Simulation summary

| compound | case | method | remark | infrared intensity (per cell, field normal to the surface) [km/mol] |
|---|---|---|---|---|
| OH-terminated α-cristobalite SiO2(101) with 4.9 single Si-OH groups per nm² | band of the skeletal bend at N bonded to two C and Hf (mixed with the skeletal bend at Hf bonded to N and four O; one mode per cell) at the reacting site before the step O-Hf(NEtMe)(OH)2* + H2O → O-Hf(OH)3* + HNEtMe (earlier: Hf(NEtMe)4 binds at O-H and loses NEtMe as HNEtMe, then H2O replaces the grafted group's NEtMe with OH, releasing HNEtMe (twice)), cell area 1.6 nm² | r²SCAN+rVV10 | not checked against measurements | 25 |